{"compound": "Sc-Co-Sn compound ScCoSn", "space_group": "Pnma", "method": "r2SCAN+DMFT at 600 K with a fixed double counting", "resistivity's change with a tenth of the assumed scattering rate [%]": 81}
{"compound": "K5AgO2S", "space_group": "P4/mmm", "method": "optB86b-vdW", "density [g/cm³]": 2.48, "energy above competing phases [meV/atom]": 19}
{"compound": "tin telluride (Sn2Te5)", "space_group": "C2/m", "method": "r²SCAN", "volume [Å³ per atom]": 34}
{"compound": "Ba3Ca", "space_group": "P63/mmc", "method": "r²SCAN", "density [g/cm³]": 3.11, "cohesive energy [eV/atom]": 2.09, "states at Fermi level [per eV per atom]": 0.60}
{"compound": "Fe-Al compound Fe5Al6", "space_group": "I4/mmm", "system": "double counting: fixed, bands: r2scan, kelvin: 600", "method": "r2SCAN+DMFT at 600 K with a fixed double counting", "resistivity's change with a tenth of the assumed scattering rate [%]": 57}
{"compound": "SrZn2O3", "space_group": "Immm", "system": "carriers: electrons", "method": "HSE", "electron mass in HSE06, in the lightest direction [mₑ]": 0.30, "electron mass in HSE06, in the heaviest direction [mₑ]": 0.34, "assured density-of-states mass of the electrons in HSE06 [mₑ]": 0.31, "complexity factor of the electrons in HSE06": 1, "assured complexity factor of the electrons in HSE06": 1, "least vertical distance from the electrons' band to the next, near its edge, in HSE06 [eV]": 2.97}
{"compound": "AsIO5", "space_group": "C2/c", "system": "wavelength: 248, thickness: 2000, diameter: 80, bias: 5, gap: HSE06, bands: semilocal", "method": "HSE06, with r2SCAN's spin-orbit correction", "computed band gap in the photodiode [eV]": 3.04}
{"compound": "silver beryllium tin sulfide (Ag2BeSnS4)", "space_group": "I-4", "method": "HSE06 with spin-orbit coupling where it matters, at 300 K", "density-of-states mass of the holes in HSE06 [mₑ]": 1.84}
{"compound": "rubidium lithium terbium chloride (Rb2LiTbCl6)", "space_group": "Fm-3m", "method": "r²SCAN", "volume [Å³ per atom]": 28}
{"compound": "Nb-Ga compound Nb5Ga", "space_group": "Cmmm", "system": "(100) surface plane", "method": "r²SCAN", "work function [eV]": 4.6}
{"compound": "beryllium cadmium tin phosphide (BeCdSn2P4)", "space_group": "I-4", "system": "(100) surface plane", "method": "r2SCAN+rVV10", "surface energy [J/m²]": 1.0}
{"compound": "lithium zinc niobium oxide (Li12ZnNb14O42)", "space_group": "P1", "method": "DD-r2SCANH with spin-orbit coupling", "computed band gap [eV]": 5.6}